With r2SCAN, we obtain for cubic perovskite BaNbO3(211) [Pm-3m] a γ_surf of 1.49 J/m2.
With r2SCAN, we obtain for X2-yttrium orthosilicate(31-2) [C2/c] a γ_surf of 1.31 J/m2.